Calculated properties

With r2SCAN+rVV10//rev-vdW-DF2, we obtain for the reaction Rh(EtCp)(cod)* → Rh(EtCp)* + cod* on Rh(111) precovered with 5.7 NH per nm² (1.57 nm² cell, cod: 1,5-cyclooctadiene) (remark: the same calculation in rev-vdW-DF2 missed its lab check on clean surfaces' barriers; the barrier may be too high, as the path starts above the reactants' lowest state; the energy of spin polarization is rev-vdW-DF2's; DFT didn't follow the whole path; the slab's lower magnetic state isn't used) a transition-state energy relative to the adsorbed reactant of 2.71 eV and a transition-state energy referenced to the vapor-phase reactant of 1.44 eV. Calculations on the Ga_Al substitutional defect near the Al2O3/GaN(0001) interface (a-Al2O3/GaN(000-1) N-face, interface 2, 1.1 Å into the a-Al2O3, site bonded to 1 N and 4 O) with HSE06 (remark: one site in one model; shallow levels aren't counted) yield a stable charge state for EF from EV to EC in GaN of 0.00 e.